First-principles data

| Formula | Symmetry | Functional | Debye temperature derived from elastic moduli [K] |
|---|---|---|---|
| cubic TiFeCo2 | Fm-3m | MACE-MPA-0 (machine-learned potential) | 379.5 |
| rhombohedral ScInGa2O6 | R3 | r2SCAN | 552.4 |
| trigonal BaSr2Si6N2O12 | P-3 | MACE-MPA-0+D3(BJ) (machine-learned potential) | 436.0 |
| orthorhombic HfZr2N3 | Immm | PBE | 583.6 |